Computed values

crystal; space group; case; functional; surface energy [J/m2]
BC2F13OS(1 0 2) surface; P1, triclinic; -; r²SCAN+D4; 0.1
iron molybdenum oxide (Fe2MoO6); Pbcn, orthorhombic; (1 3 0)-oriented surface; r²SCAN+U; 0.8
Ba2Sr3P3H; C2/m; (201) surface; r2SCAN; 0.6
Rh3InBi2 intermetallic; P-6c2, hexagonal; (10-10)-oriented surface; r²SCAN+rVV10; 1.3
MoReAl2Si2; P4mm; (001) surface; r2SCAN; 1.7
N3SiTi4(10-12) surface; P-3m1, trigonal; -; r2SCAN; 2.0
ruthenium phosphide (RuP4); P4_12_12, tetragonal; (1 1 2)-oriented surface; r2SCAN; 1.3
niobium rhenium oxide (Nb2ReO3); P4/mmm, tetragonal; (1 1 0)-oriented surface; r2SCAN; 1.1
MoSeTe(11-20) surface; P6_3mc, hexagonal; -; r²SCAN+rVV10; 1.1
MgPt6Al; Fm-3m; (211) surface; r2SCAN; 1.9
Bi2O12Sr2Ti3Zn(1 1 -1) surface; Cm, monoclinic; -; r2SCAN; 1.1
Li3Mn3Sn2 intermetallic; P4mm, tetragonal; (0 0 1)-oriented surface; r2SCAN; 0.6